Formula & Space group & Functional & Least principal strain coefficient in a field along the polar axis [pC/N] & Largest piezoelectric shear coefficient [pC/N] & Largest coupling of a shear thickness vibration [%] \\
\hline
Cs2PbF4 & Aea2 & r²SCAN & -23.3 & 49.4 & 13.5 \\